Simulation summary

formula; space group; system; theory; result
diamond cubic Si; Fd-3m; B on Si's site next to Bi on Si's site; r2SCAN; "lowest energy found at a separation of 3.85 Å relative to the nearest-neighbor pair (charge state 0) 0.18 eV; lowest energy found at a separation of 4.52 Å relative to the nearest-neighbor pair (charge state 0) 0.31 eV; lowest energy found at a separation of 5.45 Å relative to the nearest-neighbor pair (charge state 0) 0.33 eV"
wurtzite GaN; -; defect pair of N-site O and Ga-site Sc (O_N–Sc_Ga); r2SCAN; "lowest energy found at a separation of 3.23 Å relative to the nearest-neighbor pair (charge state +1) 0.38 eV; lowest energy found at a separation of 3.73 Å relative to the nearest-neighbor pair (charge state +1) 0.36 eV; lowest energy found at a separation of 3.74 Å relative to the nearest-neighbor pair (charge state +1) 0.35 eV; lowest energy found at a separation of 4.54 Å relative to the nearest-neighbor pair (charge state +1) 0.35 eV"